First-principles data

We ran HSE06 ΔSCF on r2SCAN geometries on a hydrogen–nitrogen defect pair (H$_{i}$–N$_{O}$) in α-Al$_2$O$_3$ (charge 0, atom: Al with 5 O at 1.85 to 2.02 Å and 1 N at 1.88 Å, 1.9 Å from the defect) (remark: such values missed their lab check, which had only other elements) and found that its core-level Al 2p binding-energy shift (relative to the perfect crystal) is -0.40 eV.